Q: What does r²SCAN give for CrPTe [P213]?
A: The dNN(Cr–P) is 2.48 angstrom and the dNN(P–Te) is 2.50 angstrom.

Q: What does r²SCAN shifted to the HSE06 gap give for Pb2IrF8 [C2/m]?
A: The calculated absorption onset energy minus bandgap is 0.02 eV, the energy at which direct absorption first reaches 10 per micrometre is 5.27 eV, the linear absorption coefficient (direct transitions, 589 nm) is 2.5 per μm and the ideal solar cell efficiency η (thickness L = 0.5 μm, direct absorption) is 8.7 %.